Computed values

compound; space group; case; theory; remark; result
CoNiAgCu; Pmm2; +1% uniaxial strain along [001], other dimensions held; GGA-PBEsol; -; uniaxial stress, positive in tension 2.445 GPa
polar orthorhombic hafnium oxide; Pca2_1, no. 29; -2.25% [001] uniaxial strain, lateral dimensions fixed; GGA-PBEsol; -; "uniaxial stress, positive in tension -8.603 GPa; hole mass (harmonic mean over directions) 1.943 m_e"
K2NiF4-type NiLa2O4; -; +4.5% [001] uniaxial strain, lateral dimensions fixed; GGA-PBEsol; "not the ground state; doubtful"; uniaxial stress, positive in tension 9.530 GPa
monoclinic Al6NiTi; C2, no. 5; -2.4% [100] uniaxial strain, lateral dimensions fixed; CHGNet 0.3.0 (machine-learned potential); doubtful: it relaxed to a cell whose proportions differ from the given one's by over 8%; uniaxial stress, positive in tension -2.771 GPa
trigonal ZnCuO2; P3m1, no. 156; -2% axial strain in the [1-100] direction; GGA-PBEsol; doubtful; uniaxial stress, positive in tension -1.699 GPa
monoclinic NbLaBa2O6; C2/m, no. 12; +3% [010] uniaxial strain, lateral dimensions fixed; GGA-PBEsol; -; uniaxial stress, positive in tension 5.486 GPa
monoclinic Cd2PbK2Te4; C2/m, no. 12; +2% [100] uniaxial strain, lateral dimensions fixed; GGA-PBEsol; -; uniaxial stress, positive in tension 0.819 GPa
monoclinic CuNCO; Cm, no. 8; +3.6% [010] uniaxial strain, lateral dimensions fixed; WC; -; uniaxial stress, positive in tension 1.492 GPa
monoclinic Au2PdF5; C2/m, no. 12; +2% [100] uniaxial strain, lateral dimensions fixed; r2SCAN+D3(BJ); -; uniaxial stress, positive in tension 3.282 GPa
rhombohedral LaFeO3; R-3c; +2% uniaxial strain along [11-20]; SevenNet-0 (machine-learned potential); -; uniaxial stress, positive in tension 4.980 GPa
bismuth-IV; -; +4.5% axial strain in the [001] direction; HSE; -; uniaxial stress, positive in tension 0.858 GPa
monoclinic zinc metavanadate; C2, no. 5; -2% axial strain in the [100] direction; GGA-PBEsol; doubtful; uniaxial stress, positive in tension 0.055 GPa
hexagonal manganese diboride; P6/mmm, no. 191; -1.2% axial strain in the [0001] direction; DFT-LDA; -; uniaxial stress, positive in tension -3.687 GPa
Sr2RuFeO6; C2/m; +1% uniaxial strain along [100], other dimensions held; r²SCAN; -; uniaxial stress, positive in tension 2.887 GPa
tetragonal Mn2GeSe4; I-42m, no. 121; -2.4% [001] uniaxial strain, lateral dimensions fixed; GGA-PBEsol; -; uniaxial stress, positive in tension -1.536 GPa
tetragonal SnInMgSb; P4mm, no. 99; -1.5% axial strain in the [001] direction; r²SCAN; -; uniaxial stress, positive in tension -0.474 GPa
cubic CoV; Pm-3m, no. 221; +3% axial strain in the [111] direction; r²SCAN; -; uniaxial stress, positive in tension 8.306 GPa
cubic C4H6AuF6N2P; Pa-3, no. 205; -1% axial strain in the [110] direction; r2SCAN+D3(BJ); -; uniaxial stress, positive in tension -0.173 GPa
Co2PtPd; P4/mmm; -0.5% uniaxial strain along [001]; SevenNet-l3i5 (machine-learned potential); -; uniaxial stress, positive in tension -0.876 GPa
trigonal Ga6TeSe2S3; P3m1, no. 156; +0.5% axial strain in the [1-100] direction; BEEF-vdW; -; uniaxial stress, positive in tension 0.377 GPa
C24H56BiI9N4; P-1; +1.5% uniaxial strain along [010]; HSE; doubtful: the cell may not be fully relaxed; uniaxial stress, positive in tension 0.117 GPa
Rh3Zn2Sb; P-3m1; -0.8% uniaxial strain along [11-20]; GGA-PBEsol; doubtful: the k-mesh, or the interpolation on it, may be too coarse; uniaxial stress, positive in tension 1.058 GPa
tetragonal Hf3Ba4O10; I4/mmm, no. 139; -3% axial strain in the [001] direction; r²SCAN; -; uniaxial stress, positive in tension -7.838 GPa
Lu3ScSb4; Pm-3m; -3% uniaxial strain along [111]; GGA-PBEsol; -; uniaxial stress, positive in tension -1.569 GPa